Calculated properties

Crystal	Theory	d(Al–F) at the transition state for the bond being cleaved [angstrom]	Rigid-slab imaginary frequency at the first-order saddle point, given as a positive number [cm^-1]	Total net Bader charge of the adsorbed species in the TS geometry [e]	ΔE_ZPE‡ for the forward reaction [eV]
Al(CH3)F* → Al(CH3)* + F* on Mo(111)	rev-vdW-DF2	3.84	88	-0.41	-0.03
bond-breaking step Al(N(CH3)2)F2_ads → Al(N(CH3)2)F_ads + F_ads on the Al/Rh-terminated RhAl(110) slab	rev-vdW-DF2	3.53	39	-0.50	-0.02